DFT results

WNbVSi6 (space group P2) by PBE -> a-axis lattice constant 4.671 Å, b-axis length 6.487 Å, cell length c 4.689 Å, volumetric mass density 6.665 g/cc, average nearest-neighbour interatomic distance 2.518 Å, lattice angle β of the conventional cell 119.5 deg
SiGe (space group C2/c), at 0.5 GPa by HSE06@PBE -> calculated E_gap 1.05 eV; vs observed: Si0.5Ge0.5 (alloy, amorphous): optical gap 1.45 eV (film, hydrogenated a-Si,Ge:H, about 50 at.% Ge, glow discharge, Tauc plot)
Ti4AlGeC2 (space group P-6m2) by LDA -> density of states within about 0.2 eV of the Fermi energy 0.381 states/eV per atom
GaAlSb₂ (space group P3m1, #156) by PBE -> shear modulus (VRH average) 28.12 GPa, Hill Young's modulus E_H 70.31 GPa, stiffness matrix element C11 88.28 GPa, stiffness matrix element C12 30.77 GPa, stiffness matrix element C13 20.61 GPa, stiffness matrix element C33 101.8 GPa
La₄P₂O₃ (space group P6̄m2, #187) by PBE -> cell volume per atom 22.1 Å³/atom
ZrNb₂CN₂ (space group P3m1, #156) by PET-OMAD-S (machine-learned potential) -> compression modulus 265 GPa
Al₄Sb₃As (space group Amm2, #38) by PET-OMAD-S (machine-learned potential) -> compression modulus 53 GPa
CdHgZn₆S₈ (space group P3m1, #156), +2.25% shear strain between [11-20] and [1-100] by PBEsol -> calculated E_gap 0.78 eV